Compound & Symmetry & Case & Method & Remark & Result & expt. \\
\hline
Hf1 Mo2 Ti1 W2 & Imm2, no. 44 & (001)-plane biaxial strain: +1% & PBEsol & - & mean atomic volume 17.3 A^3/atom & - \\
Mo1 Te4 W1 & P21/m, no. 11 & (001)-plane biaxial strain: +0.8% & PBEsol & - & DOS within ~0.4 eV of EF 0.343 states/eV per atom & - \\
Fe5 Ni1 & P-6m2, no. 187 & - & PBEsol & - & calculated density 9.363 g/cc; average distance from each atom to its closest neighbor 2.379 Å; a 2.433 Å; lattice constant c 11.69 Å; mean distance d_avg of the 12 nearest atoms from the Fe site 2.412 Å & - \\
NiAuAg6In4 & Cm & +2% biaxial strain in the (010) plane & PET-OMAD-S (machine-learned potential) & - & total energy per atom referenced to zero strain 4.951 meV atom⁻¹; ⟨σ∥⟩ (tension positive) 2.155 GPa & - \\
GeSiN2O & Cm & +3% biaxial strain in the (001) plane & PET-OMat-S (machine-learned potential) & - & mean atomic volume 13.7 A^3/atom & - \\
Cu10 La1 Na1 & P6/mmm, no. 191 & - & PBEsol & - & formation energy -0.01 eV per atom & - \\
Bi1 Ga1 In2 Se6 & R3, no. 146 & applied [11-20]–[0001] shear of +5.4% & PET-OMat-S (machine-learned potential) & - & total energy per atom referenced to zero strain 3.562 meV atom⁻¹; τ_shear 0.778 GPa & - \\
Al1 Cu2 Ga1 O4 & P-3m1, no. 164 & - & PBE & - & theoretical smallest direct gap 2.110 eV & - \\
La1 Li4 N4 Nb1 & P2/m, no. 10 & - & HSE03 & - & theoretical smallest direct gap 1.605 eV & - \\
germanium diselenide & P-3m1, no. 164 & - & PBE+D3(BJ) & - & calculated density 5.734 g/cc; average distance from each atom to its closest neighbor 2.574 Å; a 3.602 Å; lattice constant c 5.942 Å; mean distance d_avg of the 6 nearest atoms from the Ge site 2.574 Å & GeSe2 (orthorhombic): density = 4.345 g/cm³ \\
Ba2 O6 Pb1 Sn1 & P4/mmm, no. 123 & - & MACE-MPA-0 (machine-learned potential) & - & elastic modulus C44 59.01 GPa & - \\
Hf2 O6 Zr1 & Immm, no. 71 & - & MACE-MPA-0 (machine-learned potential) & - & mean atomic volume 11.1 A^3/atom & - \\
SrTiN2 & P4/nmm & at 5 GPa & PBEsol & doubtful & effective mass of electrons 0.20 mₑ & - \\
Co1 Mn1 Ni5 Pt1 & Pmmm, no. 47 & (001)-plane biaxial strain: -1.5% & optB88-vdW & - & net magnetization 0.98 Bohr magnetons per atom & - \\
Cd2 S2 Se1 Zn1 & P3m1, no. 156 & [11-20] axis strained uniaxially by +3.6% & RPBE & - & total energy per atom referenced to zero strain 5.284 meV atom⁻¹; tension-positive uniaxial stress 1.849 GPa & - \\
NbTiN2 & C2 & on the lattice of HfTiN2 & PBEsol & - & DOS within ~0.4 eV of EF 0.463 states/eV per atom & - \\